the reaction CH3CCHC(CH3)O* + O* → CH3CCHC(CH2)O* + OH* on Mo(110) / optB88-vdW//rev-vdW-DF2 (remark: not checked against measurements) / surface reaction energy ΔE, each adsorbate in its own cell: 0.64 eV
clean Ru(0001) surface, reaction Hf(NMe2)4 → C8H23HfN4* + H* (by C-H scission; Hf(NMe2)4 = tetrakis(dimethylamido)hafnium) at a full inhibitor layer of C6H6 (bound by C6H6 → C6H6*; 2.5 per nm²), less one molecule per cell,, lateral cell area: 1.57 nm² / optB88-vdW//r²SCAN+rVV10 (remark: not checked against measurements; no path to this product was searched; the inhibitors move aside, over an unknown barrier) / ΔE, separated reactants → adsorbed products: -1.36 eV
C2H2* → 2 CH* on CO-precovered Rh(111) (6.0 CO/nm²), simulation cell of 1.01 nm² in the surface plane / optB88-vdW//rev-vdW-DF2 (remark: not checked against measurements) / surface reaction energy ΔE, each adsorbate in its own cell: -0.31 eV
the reaction CH3O* → HCHO* + H* on Cu(111) / r²SCAN+rVV10//rev-vdW-DF2 (remark: not checked against measurements) / surface reaction energy ΔE, each adsorbate in its own cell: 0.90 eV
Si(100)-(2×1), with one Br on each dimer atom, etch step (*Si)2SiBr2 + Br2(g) → (*Si)SiBr3 + *SiBr (Br2 breaking the Si-Si back bond; once the site has reacted with 1 Br2), 1.18 nm² cell / rev-vdW-DF2//r²SCAN+rVV10 (remark: not checked against measurements; includes the strain of a crowded layer; one ligand starts as a bridge to another atom; other bonds change too) / E(product) − E(separated reactants): -0.36 eV
reaction NH2* + O* → NH* + OH* on the Ir(211) surface / optB88-vdW//rev-vdW-DF2 (remark: not checked against measurements) / surface reaction energy ΔE, each adsorbate in its own cell: 0.41 eV
surface reaction Mo(HF)NF2(ads) → MoNF2(ads) + HF(ads) on Mo/N-terminated β-Mo2N(001) / RPBE//rev-vdW-DF2 (remark: this method puts whole depositions too far uphill) / surface reaction energy ΔE, each adsorbate in its own cell: 0.14 eV
methylated a-SiO2 representing SiOCH, with surface densities of 2.8 nm⁻² for Si-CH3 and 1.4 nm⁻² for OH, reaction [CH2O3S]H* + RuO4 → [CH2O3S]ORuO2(OH)* at a full inhibitor layer of methanesulfonic acid (bound by MeSO3H + OH* → CH3SO3* + H2O; 0.7 per nm²), lateral cell area: 1.45 nm² / HSE06-D3(BJ)//r²SCAN+rVV10 (remark: not checked against measurements; one patch of a glass that a learned potential made; the slab may have a lower form) / ΔE, separated reactants → adsorbed products: -1.65 eV